{"compound": "OH-terminated amorphous InGaZnO₄ (6.9 OH nm⁻²)", "system": "reaction O-H* + Ru(tmm)(CO)3 → O-Ru(CO)3(tmm·H)* (Ru(tmm)(CO)3 = tricarbonyl(trimethylenemethane)ruthenium) at a full inhibitor layer of (dimethylamino)trimethylsilane (bound by SiMe3(NMe2) + H* → SiC3H9* + C2H7N; 3.4 per nm²), less one molecule per cell,, 1.16 nm² cell, gas at 10 Pa", "method": "transition-state theory on r2SCAN+rVV10", "remark": "not checked against measurements; from a constrained structure, not a true saddle; one patch of a glass that a learned potential made; the product can fall back, so it assumes a further step that takes 1 s; the slab has a lower form; the true top may be higher; with estimated vibrations", "log10 of the net turnover frequency in s⁻¹ at 150 °C, neglecting competing reactions": -29.0, "log10 of the net turnover frequency in s⁻¹ at 250 °C, neglecting competing reactions": -26.1, "log10 of the net turnover frequency in s⁻¹ at 350 °C, neglecting competing reactions": -24.1}
{"compound": "amorphous SiO₂ surface with 4.1 OH groups per nm²", "system": "band of the bend of OH bonded to Si (mixed with the antisymmetric Si-O stretch of OH bonded to Si; the 3rd highest in wavenumber of 4 such; one mode per cell) at the reacting site before the step O-H* + HfCl4 → O-HfCl3* + HCl, 1.5 nm² cell", "method": "rev-vdW-DF2", "remark": "such values missed their lab check in r2SCAN+rVV10; one small patch, and a learned potential made the glass", "harmonic frequency [cm^-1]": 939}
{"compound": "CHCCHCCCH* dissociation to CHCCCHCC* + H* at the (101̄1) surface of ruthenium", "method": "r2SCAN+rVV10//rev-vdW-DF2", "remark": "not checked against measurements", "reaction energy E_rxn, non-interacting separate adsorbates [eV]": -0.15}
{"compound": "OH-terminated amorphous HfO₂ (6.7 OH nm⁻²)", "system": "reaction O-H* + SiMe(NMe2)3 → O-SiMe(NMe2)2* + HNMe2 (SiMe(NMe2)3 = tris(dimethylamino)(methyl)silane), 1.19 nm² cell", "method": "rev-vdW-DF2//r2SCAN+rVV10", "remark": "not checked against measurements; one patch of a glass that a learned potential made", "reaction energy before product desorption, relative to the separated reactants [eV]": -1.41, "ΔEr for non-interacting reactants going to non-interacting products [eV]": -0.91, "energy of the separated products relative to the separated reactants, with surface annealing [eV]": -1.03, "energy cost of desorbing the volatile by-product [eV]": 0.50}